Q: What does transition-state theory on optB88-vdW//r2SCAN+rVV10 give for Mo(CO)6 adsorbed on a full inhibitor layer of 1,3-dimethylimidazol-2-ylidene (bound by IMe + H* → C5H9N2*; 0.7 per nm²) on a-SiO2 (4.1 OH/nm²) (1.45 nm² cell) (remark: not checked against measurements; one patch of a glass that a learned potential made; the slab has a lower form; with estimated vibrations)?
A: The Arrhenius activation energy of molecular desorption at 250 °C is 0.62 eV, the 150 °C rate constant for desorption as the intact molecule, as log10(k/s⁻¹) is 9.0, the 250 °C rate constant for desorption as the intact molecule, as log10(k/s⁻¹) is 10.4 and the 350 °C rate constant for desorption as the intact molecule, as log10(k/s⁻¹) is 11.4.